{"formula": "two-atom system of uncharged Y and Xe in free space", "case": "most stable electronic state found within the spin-unrestricted approach", "xc": "scalar-relativistic r2SCAN", "net number of unpaired spins at a separation of 0.35 Å": 3, "net number of unpaired spins at a separation of 0.4 Å": 1, "net number of unpaired spins at a separation of 0.45 Å": 1, "net number of unpaired spins at a separation of 0.5 Å": 3, "net number of unpaired spins at a separation of 0.6 Å": 1, "net number of unpaired spins at a separation of 0.7 Å": 1}
{"formula": "two-atom system of uncharged Sn and Pt in free space", "case": "most stable electronic state found within the spin-unrestricted approach", "xc": "scalar-relativistic CCSD(T)", "remark": "unlike r2SCAN's", "net number of unpaired spins at a separation of 1.4 Å": 0.00}
{"formula": "two-atom system of uncharged He and Rh in free space", "case": "most stable electronic state found within the spin-unrestricted approach", "xc": "scalar-relativistic r2SCAN", "remark": "spin-contaminated, so the true ground state's may differ", "net number of unpaired spins at a separation of 1.8 Å": 1}
{"formula": "two-atom system of uncharged Ne and Hf in free space", "case": "most stable electronic state found within the spin-unrestricted approach", "xc": "scalar-relativistic MP2", "remark": "unlike r2SCAN's", "net number of unpaired spins at a separation of 1.5 Å": 2, "net number of unpaired spins at a separation of 1.6 Å": 2}
{"formula": "two-atom system of uncharged Al and Sc in free space", "case": "most stable electronic state found within the spin-unrestricted approach", "xc": "scalar-relativistic PBE0", "remark": "unlike r2SCAN's", "net number of unpaired spins at a separation of 1.1 Å": 0.00, "net number of unpaired spins at a separation of 2 Å": 4}
{"formula": "two-atom system of uncharged Te and Hg in free space", "case": "most stable electronic state found within the spin-unrestricted approach", "xc": "scalar-relativistic PBE0", "remark": "unlike r2SCAN's", "net number of unpaired spins at a separation of 0.7 Å": 2}
{"formula": "two-atom system of uncharged Cu and Rh in free space", "case": "most stable electronic state found within the spin-unrestricted approach", "xc": "scalar-relativistic r2SCAN", "net number of unpaired spins at a separation of 0.8 Å": 0.00, "net number of unpaired spins at a separation of 0.9 Å": 0.00, "net number of unpaired spins at a separation of 1 Å": 0.00, "net number of unpaired spins at a separation of 1.1 Å": 0.00, "net number of unpaired spins at a separation of 1.2 Å": 0.00, "net number of unpaired spins at a separation of 1.3 Å": 0.00}
{"formula": "two-atom system of uncharged Fe and Ba in free space", "case": "most stable electronic state found within the spin-unrestricted approach", "xc": "scalar-relativistic CCSD(T)", "remark": "unlike r2SCAN's", "net number of unpaired spins at a separation of 0.4 Å": 2, "net number of unpaired spins at a separation of 0.5 Å": 2}
{"formula": "an isolated pair of neutral H and In atoms", "case": "lowest electronic state found, spin-unrestricted", "xc": "scalar-relativistic Hartree-Fock", "remark": "unlike r2SCAN's", "net number of unpaired spins at a separation of 0.9 Å": 2}
{"formula": "two-atom system of uncharged Co and Ge in free space", "case": "most stable electronic state found within the spin-unrestricted approach", "xc": "scalar-relativistic r2SCAN", "remark": "spin-contaminated, so the true ground state's may differ", "net number of unpaired spins at a separation of 1.8 Å": 1, "net number of unpaired spins at a separation of 2 Å": 1}
{"formula": "an isolated pair of neutral B and Ge atoms", "case": "lowest electronic state found, spin-unrestricted", "xc": "scalar-relativistic LDA", "remark": "unlike r2SCAN's", "net number of unpaired spins at a separation of 1.6 Å": 1}
{"formula": "a free neutral Hf atom", "case": "lowest spin-unrestricted state found", "xc": "scalar-relativistic r2SCAN", "remark": "lacks spin-orbit coupling, which matters here", "net number of unpaired spins": 2}
{"formula": "two-atom system of uncharged He and La in free space", "case": "most stable electronic state found within the spin-unrestricted approach", "xc": "scalar-relativistic CCSD(T)", "remark": "unlike r2SCAN's", "net number of unpaired spins at a separation of 2.4 Å": 1, "net number of unpaired spins at a separation of 2.6 Å": 1, "net number of unpaired spins at a separation of 2.8 Å": 1, "net number of unpaired spins at a separation of 3 Å": 1, "net number of unpaired spins at a separation of 3.25 Å": 1}
{"formula": "two-atom system of uncharged B and Y in free space", "case": "most stable electronic state found within the spin-unrestricted approach", "xc": "scalar-relativistic PBE0", "remark": "unlike r2SCAN's", "net number of unpaired spins at a separation of 1.8 Å": 4}
{"formula": "two-atom system of uncharged Mg and Mo in free space", "case": "most stable electronic state found within the spin-unrestricted approach", "xc": "scalar-relativistic LDA", "remark": "unlike r2SCAN's", "net number of unpaired spins at a separation of 0.45 Å": 0.00, "net number of unpaired spins at a separation of 1.6 Å": 2}
{"formula": "an isolated pair of neutral Hf atoms", "case": "lowest electronic state found, spin-unrestricted", "xc": "scalar-relativistic r2SCAN", "remark": "spin-contaminated, so the true ground state's may differ", "net number of unpaired spins at a separation of 0.45 Å": 0.00, "net number of unpaired spins at a separation of 0.6 Å": 0.00, "net number of unpaired spins at a separation of 1.4 Å": 0.00, "net number of unpaired spins at a separation of 1.5 Å": 0.00, "net number of unpaired spins at a separation of 1.6 Å": 0.00}